We ran HSE06 on HSSc(11-20) surface (space group P-6m2, No. 187) (5.2 Å film) and found that its calculated minimum direct energy gap is 1.800 eV.

When a neutral Te interstitial in Zn5SSe3Te (space group Cm) (30-atom cell, from the pure elements) is calculated with PET-MAD-S 1.6+D3(BJ) (machine-learned potential), the E_f is 2.88 eV.

We ran HSE06 on the (11-20) surface of Sc3S2 (space group R-3m) (5.3 Å film) (remark: doubtful: it includes the strain energy of another functional's geometry) and found that its γ_surf is 1.17 J/m2.

We ran LDA on a (10-10)-oriented surface of NaN3 (sodium azide) (space group R-3m, No. 166) (10.5 Å film) (remark: doubtful: it includes the strain energy of another functional's geometry) and found that its γ_surf is 0.52 J/m2.